First-principles data

With r2SCAN+rVV10, we obtain for C₂₆H₂₂N₂O₁₀S₂ (space group No. 2) an energy of formation of -0.34 eV/atom.
With r2SCAN+rVV10, we obtain for Rb4InGe3Br12 (space group Im-3m) an energy of formation of -1.20 eV/atom.
With r2SCAN+rVV10, we obtain for C₁₀H₁₄Br₂ClN (space group No. 2) an energy of formation of -0.16 eV/atom.
Calculations on CdCe₂Pt₂ (space group No. 127) with DFT (r2SCAN) yield an energy of formation of -1.03 eV/atom.
With r2SCAN+rVV10, we obtain for CoRuS₂ (space group No. 115) an energy of formation of -0.37 eV/atom.
With r2SCAN+U, we obtain for MnO₈RbW₂ (space group No. 12) an energy of formation of -2.17 eV/atom.
With DFT (r2SCAN), we obtain for Ni3Pd4Cu2 (space group C2/m) an energy of formation of 0.02 eV/atom.
Calculations on Ag₆Al₃Mg (space group No. 11) with DFT (r2SCAN) yield an energy of formation of -0.07 eV/atom.